Calculated properties

At the HSE06+SOC level, p-type carriers in ordered Bi₂Te₂.₅Se₀.₅ (space group C2/m) shows a highest power factor normalised by the relaxation time at 300 K of 4.4 ×10¹⁰ W/(m K² s) and a highest power factor normalised by the relaxation time at 600 K of 5.1 ×10¹⁰ W/(m K² s). According to r2SCAN+rVV10, CrO₃ (space group P2₁/c) has an rms atomic displacement of chromium per Cartesian direction at 298 K of 0.157 Å and an rms atomic displacement of oxygen per Cartesian direction at 298 K of 0.189 Å.